Calculated properties

HfNF [Pmn21] | PBE (remark: without LO-TO splitting) | ω$_{max}$(Γ) 860 cm⁻¹
Ag$_2$PdSn [#59], (100)-oriented surface, 7.0 Å thick | r²SCAN | electronic density of states near the Fermi level (within about 0.2 eV) 0.399 states/eV per atom
HgS$_4$Zn$_3$ [#8], (010)-oriented surface, 7.9 Å thick | PBE | electron affinity χ 4.13 eV
NiFe, (101) film, about 10 Å thick | LDA | calculated E$_{gap}$ 0.00 eV
GeO$_8$Zr$_3$ [#65], neutral Zr vacancy defect (site 1 of 2), 24-site supercell | PBEsol | net spin magnetic moment per cell 4 μ_B | max. atomic spin moment m$_s$ 0.836 μ_B
AsGaInN [#156], (11$\bar{2}$0)-oriented surface, 5.3 Å thick | LDA | mean nearest-neighbor separation 2.129 Å | z$_{max}$ − z$_{min}$ of the slab's atomic positions 4.629 Å | minimum nearest-neighbour distance 1.872 Å
Ge$_7$Si$_3$Sn$_2$ [#156] | LDA | calculated E$_{gap}$ (HOMO-LUMO) 0.000 eV
C$_2$GeSi$_3$ [#9], (010)-oriented surface, 5.1 Å thick | PBEsol | surface energy per unit area 1.55 J/m2